Computed values

1. low-density a-InGaZnO4 (ρ = 5.24 g/cm³), Zn atom (bonded to 4 O; 3.27 Å from the defect) at an O vacancy holding one H (charge -1; as H on metal; the missing O was bonded to 1 In, 1 Ga and 1 Zn; nearest metals Ga at 1.5 Å, Zn at 1.7 Å, In at 2.3 Å, Zn at 3.0 Å and Zn at 3.3 Å): LAK on r2SCAN geometries (remark: such values missed their lab check; a learned potential made the glass; it may ionize in a larger cell; metals trap two of the electrons, and in HSE06 such forms are almost never as stable as charge +1) C_Q(⁶⁷Zn) 20.2 MHz
2. amorphous phase of In-Ga-Zn-O with 4:1:1 cation stoichiometry, Zn atom (bonded to 4 O; 3.67 Å from the defect) at an O vacancy holding one H (charge -1; as H on metal; the missing O was bonded to 3 In; nearest metals In at 2.0 Å, In at 2.1 Å, In at 2.3 Å, In at 3.1 Å and In at 3.3 Å): r²SCAN (remark: such values missed their lab check; a learned potential made the glass; metals trap two of the electrons, and in HSE06 such forms are almost never as stable as charge +1; includes a lasting rearrangement of the glass) C_Q(⁶⁷Zn) 26.8 MHz, quadrupolar asymmetry 0.68
3. a-GaZnO (Ga:Zn = 2:1), Zn atom (bonded to 4 O at 1.88 to 2.09 Å), non-defective cell, melt-quench realization 8: LAK on r2SCAN geometries (remark: such values missed their lab check; a learned potential made the glass) C_Q(⁶⁷Zn) 22.9 MHz
4. a-GaZnO (Ga:Zn = 1:2), Zn atom (bonded to 4 O; 3.40 Å from the defect) at interstitial H (charge -1; as H on metal; nearest metals Ga at 1.6 Å, Zn at 1.7 Å, Zn at 2.8 Å, Ga at 3.1 Å and Zn at 3.4 Å): HSE06 on r2SCAN geometries (remark: such values missed their lab check; a learned potential made the glass; usually not the lowest form at this charge; includes a lasting rearrangement of the glass) C_Q(⁶⁷Zn) -28.1 MHz
5. amorphous Ga-Zn oxide (Ga:Zn = 1:5), Zn atom (bonded to 4 O and 1 H; to 4 O without the defect; 2.23 Å from the defect) at an O vacancy holding one H (charge -1; as H on metal; the missing O was bonded to 2 Ga and 1 Zn; nearest metals Ga at 1.4 Å, Ga at 1.6 Å, Zn at 1.7 Å, Zn at 3.2 Å and Zn at 3.3 Å): HSE06 on r2SCAN geometries (remark: such values missed their lab check; a learned potential made the glass; it may ionize in a larger cell; metals trap two of the electrons, and in HSE06 such forms are almost never as stable as charge +1) C_Q(⁶⁷Zn) 18.4 MHz
6. amorphous phase of In-Ga-Zn-O with 1:1:2 cation stoichiometry, Zn atom (bonded to 4 O; 2.34 Å from the defect) at interstitial H (charge -1; as H on metal; nearest metals Ga at 1.7 Å, Zn at 1.8 Å, Zn at 2.3 Å, Ga at 2.4 Å and Ga at 3.5 Å): LAK on r2SCAN geometries (remark: such values missed their lab check; a learned potential made the glass; usually not the lowest form at this charge) C_Q(⁶⁷Zn) -17.5 MHz
7. a-InZnO (In:Zn = 1:2), Zn atom (bonded to 5 O; 3.44 Å from the defect) at interstitial H (charge +1; as a hydroxyl; nearest metals Zn at 2.5 Å, Zn at 2.6 Å, Zn at 2.6 Å, Zn at 2.7 Å and Zn at 2.9 Å): HSE06 on r2SCAN geometries (remark: such values missed their lab check; a learned potential made the glass) C_Q(⁶⁷Zn) -12.0 MHz
8. a-GaZnO (Ga:Zn = 1:1), Zn atom (neighbours O at 1.87, 1.93, 1.97 and 2.10 Å; nearest metal Zn at 2.85 Å; 2.47 Å from the defect) at an O vacancy (charge +2; the missing O was bonded to 2 Ga and 2 Zn; nearest metals Ga at 2.2 Å, Zn at 2.4 Å, Zn at 2.5 Å, Ga at 2.6 Å and Ga at 3.2 Å): r²SCAN (remark: such values missed their lab check; a learned potential made the glass) C_Q(⁶⁷Zn) 23.8 MHz, quadrupolar asymmetry 0.78